- α-cristobalite SiO2(101) surface with 4.9 single silanol groups/nm², reaction O-H* + Si2Cl6 + H2O → O-Si(SiCl3)Cl2* + HCl + H2O (first ligand exchange; SiCl3 = trichlorosilyl), 1.63 nm² cell: HSE06-D3(BJ)//r2SCAN+rVV10 with a ωB97M-V cluster correction (remark: r2SCAN+rVV10 missed its lab check on barriers) E(TS) − E(adsorbed reactants) 0.54 eV, TS energy relative to isolated reactants -0.89 eV, E(TS) − E(adsorbed products) 0.69 eV, overall energy barrier including desorption (largest rise from any state to a subsequent one) 0.87 eV